{"compound": "triclinic Ga₂O₉Si₃", "space_group": "#2", "system": "start: r²SCAN, carriers: electrons", "method": "G0W0@r2SCAN", "me* (G0W0, lightest direction) [mₑ]": 0.37, "maximum eigenvalue of the G0W0 electron effective mass tensor [mₑ]": 0.41, "assured DOS mass md* for electrons from G₀W₀ [mₑ]": 0.38, "G₀W₀ conduction-band complexity factor": 1, "assured electron complexity factor (G0W0)": 1}